At the MS-PBEl level, orthorhombic WMn₂B₄ (#71) (+4.5% biaxial strain in the (010) plane, other dimensions held) shows a net spin moment of 0.59 μB per atom.

According to r2SCAN+rVV10, trigonal Nb₂MoReS₈ (#156) has a net spin moment of 0.18 μB per atom.